## Zr21Si6C6N22 (space group P-3m1, no. 164)
r2SCAN meta-GGA results
mass per unit volume: 6.36 g/cc
E_hull (compound itself excluded from the hull): 40 meV atom⁻¹
energy of cohesion: 6.99 eV atom⁻¹
DOS at E_F: 0.08 per eV per atom